Computed values

Gd$_{2}$Ti$_{2}$O$_{7}$(100) [Fd$\bar{3}$m]/CdAs$_{2}$O$_{6}$(10$\bar{1}$0) [P$\bar{3}$1m] interface
functional: r²SCAN+rVV10
W$_{sep}$: 1.55 J m-2
shortest distance across the interface: 1.84 Å
interface dipole potential: -1.71 eV

NaF(100) [Fm$\bar{3}$m]/BN(0001) [P6$_{3}$/mmc] interface
functional: r²SCAN+rVV10
W$_{sep}$: 0.289 J m-2
shortest distance across the interface: 2.99 Å
interface dipole potential: -0.292 eV

TiSi$_{2}$(010) [Cmcm]/Cu(100) [Fm$\bar{3}$m] interface
functional: r²SCAN+rVV10
W$_{sep}$: 4.10 J m-2
shortest distance across the interface: 2.39 Å
contact potential difference Φ(film) − Φ(substrate): -0.379 eV

two-layer HfZrSe$_{4}$ slab
functional: r²SCAN+rVV10
remark: this method failed a lab check: work of separation
work of separation W$_{sep}$: 0.287 J m-2

Sr$_{2}$GeSe$_{4}$(100) [Ama2]/CuGaS$_{2}$(110) [I$\bar{4}$2d] interface
functional: r²SCAN+rVV10
W$_{sep}$: 0.692 J m-2
shortest distance across the interface: 2.42 Å
interface dipole potential: -1.54 eV

HfN(100) [Fm$\bar{3}$m]/BaTiO$_{3}$(100) [P4mm] interface
functional: r²SCAN+rVV10
remark: this method failed a lab check: work of separation
W$_{sep}$: 2.22 J m-2

Zr$_{2}$Ni(110) [I4/mcm]/MoSe$_{2}$(0001) [P6$_{3}$/mmc] interface
functional: r²SCAN+rVV10
remark: this method failed a lab check: work of separation
W$_{sep}$: 1.52 J m-2

In(101) [I4/mmm]/Mo$_{3}$B$_{2}$(100) [P4/mbm] interface
functional: r²SCAN+rVV10
W$_{sep}$: 3.21 J m-2
shortest distance across the interface: 2.59 Å
contact potential difference Φ(film) − Φ(substrate): 0.163 eV